Calculations on polar orthorhombic (Pca21) ZrO2 with Ba on 3.12% of the cation sites and compensating vacancies on 1.56% of the O sites ((001) film at -3% biaxial strain, one quasi-random Zr31BaO63 cell, lowest unconstrained path found for polarization reversal in 32 formula units) with DFT (PBEsol) (remark: not checked against measurements; the path passes a structure below both polar states) yield a ferroelectric switching barrier of 21.5 meV per formula unit. With r2SCAN meta-GGA, we obtain for neodymium-doped HfO2 in the polar Pca2_1 phase, Nd on 6.25% of cation sites with compensating V_O on 1.56% of O sites (stress-free, one quasi-random Hf30Nd2O63 cell, uniform polarization reversal with the polar and spacer layers swapping roles) (remark: not checked against measurements; another path to the same state is lower) a ferroelectric switching barrier of 62.8 meV per formula unit. With r2SCAN meta-GGA, we obtain for polar orthorhombic (Pca21) Hf0.5Zr0.5O2 with Al on 3.12% of the cation sites, Y on 3.12% of the cation sites and compensating vacancies on 1.56% of the O sites (stress-free, one quasi-random Hf15Zr15AlYO63 cell, lowest unconstrained path found for polarization reversal in 32 formula units) (remark: not checked against measurements) a ferroelectric switching barrier of 29.0 meV per formula unit. With DFT (PBEsol), we obtain for lanthanum-doped wurtzite GaN (8.33% of cation sites) ((0001) film at -3% biaxial strain, one quasi-random Ga44La4N48 cell, uniform polarization reversal through the layered hexagonal structure) (remark: not checked against measurements) a ferroelectric switching barrier of 528.9 meV per formula unit, an energy of the polarization-reversed state with respect to the starting state, for a fixed dopant arrangement of 0.5 meV per formula unit and a switched charge density along c divided by two (P_s) of 139.3 μC/cm². With DFT-LDA, we obtain for wurtzite-type GaN containing Si at 18.8% of cation sites and charge-balancing cation vacancies at 6.25% of cation sites (stress-free, one quasi-random Ga36Si9N48 cell, uniform polarization reversal through the layered hexagonal structure) (remark: not checked against measurements) a ferroelectric switching barrier of 410.8 meV per formula unit, an energy of the polarization-reversed state with respect to the starting state, for a fixed dopant arrangement of 9.5 meV per formula unit and a switched charge density along c divided by two (P_s) of 141.3 μC/cm². Calculations on yttrium-doped wurtzite GaN (33.3% of cation sites) ((0001) film at +2% biaxial strain, one quasi-random Ga32Y16N48 cell, lowest unconstrained path found for polarization reversal in 48 formula units) with DFT-LDA (remark: not checked against measurements) yield a ferroelectric switching barrier of 51.5 meV per formula unit. Calculations on polar orthorhombic (Pca21) ZrO2 with 6.25% Si on the cation sites, the dopants filling adjacent cation planes in turn, normal to the b axis (stress-free, Zr30Si2O64 cell, uniform polarization reversal with oxygen crossing the cation planes, through Pbcm) with HSE06 on r2SCAN+rVV10 geometries (remark: not checked against measurements) yield a ferroelectric switching barrier of 215.7 meV per formula unit. With r2SCAN meta-GGA, we obtain for magnesium-doped HfO2 in the polar Pca2_1 phase, Mg on 3.12% of cation sites with compensating V_O on 1.56% of O sites ((111) film at -2% biaxial strain, one quasi-random Hf31MgO63 cell, lowest unconstrained path found for polarization reversal in 32 formula units) (remark: not checked against measurements) a ferroelectric switching barrier of 29.3 meV per formula unit. With r2SCAN meta-GGA, we obtain for wurtzite GaN with Lu on 8.33% of the cation sites ((0001) film at -1% biaxial strain, one quasi-random Ga44Lu4N48 cell, lowest unconstrained path found for polarization reversal in 48 formula units) (remark: not checked against measurements) a ferroelectric switching barrier of 105.4 meV per formula unit. With DFT-LDA, we obtain for nitrogen-doped polar orthorhombic Hf0.5Zr0.5O2 (space group Pca2_1), N on 3.12% of anion sites, compensating V_O on 1.56% of O sites (stress-free, one quasi-random Hf16Zr16O61N2 cell, lowest unconstrained path found for polarization reversal in 32 formula units) (remark: not checked against measurements) a ferroelectric switching barrier of 39.5 meV per formula unit. Calculations on yttrium-doped ZrO2 in the polar Pca2_1 phase, Y on 6.25% of cation sites with compensating V_O on 1.56% of O sites ((001) film at +2% biaxial strain, one quasi-random Zr30Y2O63 cell, lowest unconstrained path found for polarization reversal in 32 formula units) with r2SCAN meta-GGA (remark: not checked against measurements; the path passes a structure below both polar states) yield a ferroelectric switching barrier of 5.9 meV per formula unit. Calculations on polar orthorhombic (Pca21) HfO2 with La on 6.25% of the cation sites and Ta on 6.25% of the cation sites (stress-free, one quasi-random Hf28La2Ta2O64 cell, uniform polarization reversal with oxygen crossing the cation planes, through Pbcm) with HSE06 on r2SCAN+rVV10 geometries (remark: not checked against measurements) yield a ferroelectric switching barrier of 178.9 meV per formula unit. With DFT-LDA, we obtain for calcium-doped Hf0.5Zr0.5O2 in the polar Pca2_1 phase, Ca on 6.25% of cation sites with compensating V_O on 3.12% of O sites (stress-free, one quasi-random Hf15Zr15Ca2O62 cell, uniform polarization reversal through the tetragonal structure) (remark: not checked against measurements; the tetragonal structure is distorted) a ferroelectric switching barrier of 39.7 meV per formula unit, an energy of the polarization-reversed state with respect to the starting state, for a fixed dopant arrangement of 36.5 meV per formula unit and a switched charge density along c divided by two (P_s) of 45.4 μC/cm². Calculations on scandium-doped wurtzite GaN (33.3% of cation sites) ((0001) film at +3% biaxial strain, one quasi-random Ga32Sc16N48 cell, lowest unconstrained path found for polarization reversal in 48 formula units) with r2SCAN+rVV10 (remark: not checked against measurements) yield a ferroelectric switching barrier of 63.3 meV per formula unit. With DFT (PBEsol), we obtain for wurtzite-type GaN with zinc substituted on 12.5% and hafnium on 12.5% of the cation sites (stress-free, one quasi-random Ga36Zn6Hf6N48 cell, lowest unconstrained path found for polarization reversal in 48 formula units) (remark: not checked against measurements) a ferroelectric switching barrier of 87.0 meV per formula unit. Calculations on polar o-ZrO2 co-doped on the cation sublattice with La (6.25%) and Nb (6.25%) (stress-free, one quasi-random Zr28La2Nb2O64 cell, lowest unconstrained path found for polarization reversal in 32 formula units) with HSE06 on r2SCAN+rVV10 geometries (remark: not checked against measurements; its saddle is one of uniform reversal) yield a ferroelectric switching barrier of 16.8 meV per formula unit.